Relaxed structures from a DFT study of the reaction SiH3Cl* → SiH2Cl* + H* on Co/Si-terminated CoSi(100) precovered with 8.5 Cl per nm²

They can include metastable forms and reference structures, such as a clean host or a free molecule. Learned potentials proposed many of the starting structures, and made any amorphous part.

A slab (Cl10Co48Si48), relaxed in rev-vdW-DF2 with the first 48 atoms held:
106
Lattice="12.4992 0 0 -3.1248 9.3744 0 0 0 25" pbc="T T F"
Co 0 2.219 6
Co 6.25 2.219 6
Co 3.125 5.344 6
Co 9.374 5.344 6
Co 0 8.469 6
Co 6.25 8.469 6
Si 0.983 0 6.055
Si 7.232 0 6.055
Si 4.107 3.125 6.055
Si 10.357 3.125 6.055
Si 0.983 6.25 6.055
Si 7.232 6.25 6.055
Si 4.687 0.58 6.874
Si 10.937 0.58 6.874
Co 2.468 1.562 6.929
Co 8.718 1.562 6.929
Si 1.562 3.704 6.874
Si 7.812 3.704 6.874
Co -0.657 4.687 6.929
Co 5.593 4.687 6.929
Si -1.562 6.829 6.874
Si 4.687 6.829 6.874
Co 2.468 7.812 6.929
Co 8.718 7.812 6.929
Co 4.687 2.468 8.21
Co 10.937 2.468 8.21
Co 1.562 5.593 8.21
Co 7.812 5.593 8.21
Co -1.562 8.718 8.21
Co 4.687 8.718 8.21
Si 0.58 1.562 8.264
Si 6.829 1.562 8.264
Si 3.704 4.687 8.264
Si 9.954 4.687 8.264
Si 0.58 7.812 8.264
Si 6.829 7.812 8.264
Co 5.344 0 9.139
Co 11.594 0 9.139
Si 3.125 0.983 9.084
Si 9.374 0.983 9.084
Co 2.219 3.125 9.139
Co 8.469 3.125 9.139
Si 0 4.107 9.084
Si 6.25 4.107 9.084
Co -0.906 6.25 9.139
Co 5.344 6.25 9.139
Si 3.125 7.232 9.084
Si 9.374 7.232 9.084
Co 0.011 2.2 10.421
Co 6.264 2.216 10.417
Co 3.147 5.353 10.395
Co 9.4 5.364 10.415
Co -0.008 8.467 10.432
Co 6.271 8.481 10.42
Si 4.111 3.1 10.477
Si 10.362 3.099 10.489
Si 0.988 6.257 10.469
Si 7.238 6.263 10.472
Si -2.143 9.356 10.543
Si 4.101 9.371 10.485
Si 10.931 0.578 11.344
Co 2.494 1.541 11.311
Co 8.748 1.527 11.347
Si 1.594 3.682 11.284
Si 7.837 3.656 11.302
Co -0.636 4.623 11.307
Co 5.604 4.637 11.309
Si -1.524 6.801 11.315
Si 4.699 6.796 11.309
Co 2.493 7.785 11.323
Si 4.64 0.538 11.381
Co 8.719 7.816 11.432
Co 1.597 5.598 12.523
Co 7.823 5.558 12.517
Co 4.757 2.487 12.59
Co 10.979 2.497 12.615
Co 4.691 8.69 12.559
Si 0.654 1.557 12.744
Si 3.698 4.727 12.725
Si 9.939 4.652 12.744
Co -1.611 8.628 12.721
Si 6.868 1.52 12.774
Si 0.633 7.763 12.761
Si 6.799 7.81 12.78
Co 2.267 3.089 13.421
Co -0.882 6.117 13.395
Co 5.377 6.157 13.403
Co 2.283 9.285 13.446
Co 11.532 0.03 13.504
Co 8.504 3.001 13.503
Si 0.171 4.031 13.524
Si 6.368 4.004 13.518
Si 9.451 7.004 13.573
Si 3.243 7.156 13.708
Si 9.293 0.803 13.77
Si 3.684 1.46 14.31
Cl -0.888 9.238 14.851
Cl 11.813 1.369 15.212
Cl 5.681 4.931 15.386
Cl -0.517 4.968 15.404
Cl 8.772 3.489 15.578
Cl 8.781 7.217 15.553
Cl 8.748 0.123 15.702
Cl 5.222 0.663 15.657
Cl 2.735 2.941 15.687
Cl 2.71 6.711 15.705
